[GGA-PBEsol] Ti₂TaB₆ [P-31m], neutral tantalum vacancy, 54-atom cell, from the pure elements: E_f = 3.4 eV